Calculated properties

DFT-r2SCAN predicts that a neutral Ti_Ta center in hexagonal AlNTaTi (P-6m2) (pure-element reservoirs, 32-atom supercell) has a ΔEf of -1.24 eV. PET-MAD-S 1.6 (machine-learned potential) predicts that a neutral V_Al center in cubic Al4BaSr (F-43m) (pure-element reservoirs, 24-atom supercell) has a ΔEf of 1.14 eV. DFT-r2SCAN gives a neutral V_Ta center (6-fold site) in triclinic CN2Ta2W (P1) (pure-element reservoirs, 36-atom supercell) a ΔEf of 4.49 eV. DFT-HSE06 predicts that a neutral V_Mn center (14-fold site) in hexagonal BGe2Mn6 (P-62m) (pure-element reservoirs, 27-atom supercell) (remark: doubtful: it includes the strain energy of another functional's geometry) has a ΔEf of 1.37 eV. HSE06+D3(BJ) gives a neutral V_Bi center (site 1 of 2) in trigonal Bi4InTe7 (P-3m1) (pure-element reservoirs, 36-atom supercell) (remark: doubtful: it includes the strain energy of another functional's geometry) a ΔEf of 1.09 eV. vdW-DF2 predicts that a neutral V_Y center (17-fold site) in monoclinic Al2Y3Zn9 (C2/m) (pure-element reservoirs, 28-atom supercell) (remark: doubtful: it includes the strain energy of another functional's geometry) has a ΔEf of 1.94 eV. r2SCAN+rVV10 gives a neutral K_Tl center in orthorhombic Cl3K2Tl (Immm) (pure-element reservoirs, 30-atom supercell) a ΔEf of -2.21 eV. MACE-MPA-0 (machine-learned potential) predicts that a neutral V_Ge center in orthorhombic GeSiSn2 (Ama2) (pure-element reservoirs, 32-atom supercell) has a ΔEf of -0.08 eV. SCAN+rVV10 gives a neutral V_Cs center in monoclinic CsGaSe2 (C2) (pure-element reservoirs, 32-atom supercell) (remark: doubtful: it includes the strain energy of another functional's geometry) a ΔEf of 4.08 eV. TM predicts that a neutral V_C center (site 2 of 3) in monoclinic C5OZr6 (C2/m) (pure-element reservoirs, 36-atom supercell) (remark: doubtful: it includes the strain energy of another functional's geometry) has a ΔEf of 1.64 eV. DFT-PBEsol gives a neutral V_Pt center (site 2 of 3) in triclinic Ni7PdPt3 (P1) (pure-element reservoirs, 33-atom supercell) a ΔEf of 1.82 eV. DFT (LDA) gives a neutral Hg_i center in rhombohedral CdHg6Te7 (R3m) (pure-element reservoirs, 42-atom supercell) (remark: doubtful: it includes the strain energy of another functional's geometry) a ΔEf of 1.25 eV. DFT-r2SCAN predicts that a neutral Ca-on-Ba antisite in Ba2Sr2Ca3 (R-3m) (28-atom cell, from the pure elements) has a ΔEf of 0.08 eV. PET-OMat-S (machine-learned potential) predicts that a neutral V_Ba center in tetragonal BaMg2Sb2 (I4/mmm) (pure-element reservoirs, 45-atom supercell) has a ΔEf of 2.95 eV. optB86b-vdW gives a neutral Al_P center (site 2 of 4) in orthorhombic AlGa5P6 (Pmm2) (pure-element reservoirs, 24-atom supercell) (remark: doubtful: it includes the strain energy of another functional's geometry) a ΔEf of 2.85 eV. PET-MAD-S 1.6 (machine-learned potential) gives a neutral H interstitial in CoPt4Ni3Si4 (Pm) (24-atom cell, from the pure elements) a ΔEf of 0.98 eV. rVV10 predicts that a neutral V_In center (site 2 of 8) in trigonal In8SSe7 (P3m1) (pure-element reservoirs, 48-atom supercell) has a ΔEf of 2.32 eV. MACE-MPA-0 (machine-learned potential) predicts that a neutral Zr vacancy (site 2 of 2) in ZrO2 (C2/m) (36-atom cell, O-rich) has a ΔEf of 5.20 eV. DFT-r2SCAN predicts that a neutral Al-on-Fe antisite (site 2 of 2) in Fe6AlGe (P-6m2) (24-atom cell, from the pure elements) has a ΔEf of -0.04 eV. DFT (LDA) gives a neutral Cl_i center in ilmenite-type Cl3MnNa (pure-element reservoirs, 30-atom supercell) (remark: doubtful: it includes the strain energy of another functional's geometry) a ΔEf of -0.53 eV. DFT-HSE06 predicts that a neutral Pd vacancy in ScPtPd2 (P4/mmm) (32-atom cell, from the pure elements) (remark: doubtful: it includes the strain energy of another functional's geometry) has a ΔEf of 1.94 eV. DFT-r2SCAN predicts that a neutral V_Pt center (4-fold site) in tetragonal La2MgPt3Sn4 (P-4m2) (pure-element reservoirs, 30-atom supercell) has a ΔEf of 2.23 eV. r2SCAN+D3(BJ) predicts that a neutral v_F center (site 1 of 2) in trigonal BaF6InV (P3m1) (pure-element reservoirs, 27-atom supercell) has a ΔEf of 5.29 eV. DFT-HSE06 predicts that a neutral N_i center in tetragonal CaLa4Te5 (I4/m) (pure-element reservoirs, 30-atom supercell) (remark: doubtful: it includes the strain energy of another functional's geometry) has a ΔEf of -1.58 eV. PBEsol+D3(BJ) predicts that a neutral O vacancy (site 1 of 4) in MgCd3Zn2O6 (R3) (24-atom cell, from the pure elements) (remark: doubtful: it includes the strain energy of another functional's geometry) has a ΔEf of 2.53 eV. DFT-PBEsol gives a neutral F interstitial in CuSiF6 (P-1) (32-atom cell, from the pure elements) a ΔEf of 1.27 eV. DFT-PBEsol gives a neutral Ga_i center in hexagonal Ga5InSr5 (P-6m2) (pure-element reservoirs, 33-atom supercell) a ΔEf of 0.81 eV. DFT-PBEsol predicts that a neutral O_i center in rhombohedral Bi3CaMg3 (R-3) (pure-element reservoirs, 28-atom supercell) has a ΔEf of -3.84 eV. DFT-r2SCAN gives a neutral V_Ta center in orthorhombic LaN2OTa (Pmc21) (pure-element reservoirs, 40-atom supercell) (remark: doubtful) a ΔEf of 13.68 eV. optPBE-vdW predicts that a neutral Hf vacancy (site 1 of 2) in Hf2CSn (R3m) (28-atom cell, from the pure elements) (remark: doubtful: it includes the strain energy of another functional's geometry) has a ΔEf of 3.82 eV. r2SCAN+rVV10 predicts that a neutral V_Pt center in trigonal PtS6Zr2 (P-3m1) (pure-element reservoirs, 36-atom supercell) has a ΔEf of 4.13 eV. optB86b-vdW gives a neutral V_O center (site 3 of 3) in orthorhombic GeO10Si4 (F222) (pure-element reservoirs, 30-atom supercell) (remark: doubtful: it includes the strain energy of another functional's geometry) a ΔEf of 5.32 eV.